HSE06 run on IrBr3 (C2/m) (remark: doubtful: it includes the strain energy of another functional's geometry) finished: formation energy = -0.54 eV per atom [lab value: formation enthalpy -33.1 kcal/mol (298 K)]
PBEsol run on Mg2Pb3S4Se (R-3m) finished: bulk modulus = 64 GPa
r2SCAN run on ZrTe (P-6m2), Cl substituting for Te, 1 in 18 finished: lattice constant a = 3.791 Å, lattice constant c = 3.859 Å, mean distance from the doped site to its 6 nearest neighbours = 2.881 Å, change in volume per atom = -1.003 %
PBEsol+DMFT run on (1 0 0)-oriented RuSn2 surface (I4/mcm), slab thickness = 6.4 Å finished: theoretical band gap = 0.00 eV
PBEsol run on (1 1 0)-oriented BaCuMnSe3 surface (Cmcm), slab thickness = 7.6 Å finished: work function = 4.00 eV
PBEsol+U run on Y2VO5 (C2/c), Fe substituting for V, 1 in 4 finished: net spin moment of the cell = 7 μB, largest spin moment on one atom = 4.088 μB
HSE06 run on beta-PbO2 (P42/mnm), Mg substituting for Pb, 12.5% Mg finished: theoretical widest gap near the Fermi level = 0.387 eV, theoretical gap between filled and empty levels = 0.387 eV, net spin moment of the cell = 2 μB, largest spin moment on one atom = 0.869 μB [lab value: undoped PbO2 (β, P42/mnm): optical gap 1.7 eV]
HSE06 run on ZrTi2VS8 (P-1), neutral sulfur vacancy (site 3 of 4), 36-atom simulation cell, with respect to the elemental phases (remark: doubtful: it includes the strain energy of another functional's geometry) finished: formation energy = 0.57 eV